Within MACE-MPA-0 (machine-learned potential), the (11$\bar{2}$0) face of S$_{3}$TeZn$_{4}$ [R3m] (3.9 Å film) is found to have an E$_{surf}$ of 0.2 J m-2.
Within r2SCAN, a Ge dopant on a Ga site in GaN$_{2}$Ti$_{4}$ [Cmcm] (1 in 6) is found to have a ΔE$_{sub}$ of -0.3 eV.
A neutral Pd interstitial in Ca2Pd9Sb4 [P-3m1] (45-atom cell, from the pure elements) was studied in r2SCAN, where its E$_{f}$ equals -0.3 eV.
Within PBEsol+DMFT, Al$_{2}$Co$_{3}$Fe [P4/mmm] is found to have a largest screened d-shell local moment in the paramagnetic phase of 2.518 μ_B and a max. d-shell μ$_{inst}$ of 2.744 μ_B.
Within PET-OMat-S (machine-learned potential), Ag$_{2}$GeS$_{3}$ [Imm2] is found to have a formation enthalpy of -0.2 eV per atom. As measured, Ag2GeS3 (Cmc21) has a formation enthalpy of -198 kJ/mol (298 K, EMF).
Within HISS, a neutral Ge antisite on the S site (site 3 of 3) in a sheet of GeInS$_{3}$ (30-atom cell) (remark: doubtful) is found to have an EA of 4.4 eV.
Within PBEsol, the (110) surface of GdCu2In [Fm-3m] (9.3 Å film) is found to have an E$_{surf}$ of 1.3 J m-2.
Within LDA, a Si dopant on a Zn site in chalcopyrite zinc germanium phosphide [I$\bar{4}$2d] (1 in 8) (remark: doubtful: it includes the strain energy of another functional's geometry) is found to have a ΔE$_{sub}$ of 1.6 eV.